Computed values

1. aluminum- and cerium-doped Pca2_1 HfO2 with the two dopants on 6.25% and 3.12% of the cation sites respectively and 1.56% of the O sites vacant for charge compensation, fully relaxed, single Hf29Al2CeO63 SQS: r2SCAN+rVV10 (remark: not checked against measurements) Hill bulk modulus 212 GPa, Hill shear modulus 103 GPa